Computed values

DFT-r2SCAN predicts that a Zn atom (bonded to 4 O; 3.15 Å from the defect) at an O vacancy holding one H (charge -1; as H on metal; the missing O was bonded to 1 In, 1 Ga and 1 Zn; nearest metals In at 1.7 Å, In at 2.0 Å, In at 2.3 Å, Zn at 2.3 Å and Zn at 3.7 Å) in amorphous In-Ga-Zn oxide (In:Ga:Zn = 5:1:6) (remark: not checked against measurements; a learned potential made the glass; the structure isn't a minimum in HSE06; metals trap two of the electrons, and in HSE06 such forms are almost never as stable as charge +1; without the cell's charged background, about 0.2 eV higher per unit of positive charge; with the core hole its sign may differ) has an initial-state zinc 1s core-electron binding energy minus its mean value in the film without defects of 0.42 eV and an initial-state ΔBE(Zn 1s) vs. the same atom without the defect of -0.01 eV. PBE0-D3(BJ)//ωB97X-D3(BJ) gives gas-phase SH⁺ formation via e⁻ + LaCl2(SH) → LaCl2 + SH⁺ + 2e⁻ (remark: not checked against measurements) a minimum energy thermochemically required for the reaction at 0 K of 14.28 eV. DFT-r2SCAN gives C at an interstitial site (C_i) in 2H-AlN (charge state -2) a distance between C and its 4th closest Al neighbour of 2.01 angstrom and a spring constant along the line from carbon to the 4th closest aluminum atom of 6.6 eV/Å². r2SCAN ΔSCF on r2SCAN+rVV10 geometries predicts that a C atom (in C12H34N4Zr; bonded to 3 H and C; 5.1 Å above the adsorbate-free surface's top heavy atom) of reacted Zr(NEtMe)4 (turned into C12H34N4Zr (with H2 from the slab, on O)) on OH-terminated amorphous SiO2 (4.1 OH nm⁻²) (at a coverage of 0.69/nm²) (remark: not checked against measurements; one small patch, and a learned potential made the glass; the surface is metastable, as it has a lower form; other products may be lower) has a core-level C 1s binding-energy shift (relative to C bonded to 3 H and C in gaseous Zr(NEtMe)4) of 1.30 eV, an initial-state part of the C 1s shift (relative to C bonded to 3 H and C in gaseous Zr(NEtMe)4) of 1.78 eV and a final-state (screening) part of the C 1s shift (relative to C bonded to 3 H and C in gaseous Zr(NEtMe)4) of -0.48 eV. DFT-r2SCAN predicts that N at the Σ5 [001] symmetric tilt grain boundary with (210) boundary plane in fcc Cu (with 1.17 solute atoms per square nanometre) (remark: this method missed its lab check) has a minimum segregation energy over all sites, relative to the most stable bulk Cu site (negative if bound) of -0.78 eV. r2SCAN+rVV10 gives a free-standing HfO2 slab (parent phase: tetragonal P42/nmc, orientation: (110), cation layers: 5) (3.6 x 3.6 x 5.2 Å reference cell for hkl, uncovered surfaces, symmetry kept fixed) (remark: not checked against measurements; keeps its phase only while its symmetry is held) an interlayer separation Δz between cation planes 1 and 2 (plane 1 at the surface, two-face average) of 2.583 angstrom and an interlayer separation Δz between cation planes 2 and 3 (plane 1 at the surface, two-face average) of 2.552 angstrom. rev-vdW-DF2 gives Ru in place of one W atom in the top plane of the W(100) surface a Ru z-coordinate relative to the top atoms of the clean slab (positive towards vacuum) of -0.13 angstrom, a deviation of the ruthenium atom from the regular lattice position of 0.26 angstrom, a nearest Ru–W separation of 2.60 angstrom, a Bader charge on Ru of -0.61 e and a largest shift in a host atom's position of 0.16 angstrom. r2SCAN+rVV10 predicts that the band of the antisymmetric N-H stretch of NH2 bonded to Si (2 modes per cell) on amorphous Si2N2O with 1.7 NH2, 3.4 OH and 3.4 NH per nm² (1.2 nm² cell) (remark: one small patch, and a learned potential made the glass) has an average length of the stretching bonds of 1.011 angstrom and a bond-parallel Cartesian force constant k_∥ between the two bonded atoms of 42.2 eV/Å².